formula & symmetry & method & remark & net magnetic moment μ [μ_B/atom] \\
\hline
monoclinic Rh15Pt9Sn4 & C2/m & r2SCAN & - & 0.00 \\
tetragonal Ba4LaSbSe4 & I4/m & r2SCANh & - & 0.00 \\
rhombohedral AlCr3O6 & R-3 & r2SCAN & - & 0.00 \\
orthorhombic Sc3TiN4 & Cmmm & r2SCAN & - & 0.00 \\
Ba15LaAcSn15O48 & P1 & B3LYP & - & 0.00 \\
tetragonal K4PtSn5Ge4 & I4mm & r2SCAN+rVV10 & - & 0.00 \\
triclinic GeMoAs23Te24Se23 & P1 & r2SCAN+rVV10 & - & 0.00 \\
orthorhombic Sc3BO6 & Pnma & HSE06 & - & 0.00 \\
orthorhombic NaOH & - & r2SCAN+rVV10 & - & 0.00 \\
tetragonal CsBa2TaNb2O10 & P4/mmm & r2SCAN & - & 0.00 \\
rhombohedral CrFe3Co4 & R-3m & r2SCAN & - & 2.24 \\
hexagonal ZrZnTl & P63/mmc & r2SCAN & - & 0.00 \\
LuMg2InO2(PO4)2 & P21/c & r2SCAN+rVV10 & - & 0.00 \\
monoclinic CuZnGaO2(SO4) & Cc & HSE06 & - & 0.00 \\
triclinic Li4SrCa3Al4N8 & P1 & r2SCAN & - & 0.00 \\
ZnZrO3 & R-3 & r2SCAN & - & 0.00 \\
SrAl2C2 & P63/mmc & r2SCAN & - & 0.00 \\
hexagonal Mo3ReC2 & P-6m2 & r2SCAN & - & 0.00 \\
Be3WN4 & P-3m1 & r2SCAN & - & 0.00 \\
monoclinic ZnHfN2 & C2/m & r2SCAN & - & 0.00 \\
triclinic SrBON & P-1 & HSE06 & - & 0.00 \\
orthorhombic BaSrCdTe3 & Pnma & r2SCAN+rVV10 & - & 0.00 \\
trigonal Na2Pd2In & P-3m1 & r2SCAN+rVV10 & - & 0.00 \\
triclinic Sr7Pd8AuF48 & P-1 & r2SCAN & the magnetic order is undecided & 0.02 \\
orthorhombic TlZnScSe3 & Cmcm & HSE06 & - & 0.00 \\
tetragonal TlAgMgCdSe4 & I-4 & r2SCAN & - & 0.00 \\
monoclinic Rh2TiIn & C2/m & PBEsol & - & 0.00 \\
Fe5Ge2B & I4/mcm & r2SCAN & the magnetic order is undecided & 1.39 \\
Ga4Si3P3N13 & P-43n & r2SCAN & - & 0.00 \\
cubic TiCoPtGa & F-43m & r2SCAN & the magnetic order is undecided & 0.50 \\
PbMn8Si15O40 & P-1 & r2SCAN+U & the magnetic order is undecided & 0.00 \\
orthorhombic ordered GeTe0.5Se1.5 & Cmm2 & r2SCAN+rVV10 & - & 0.00 \\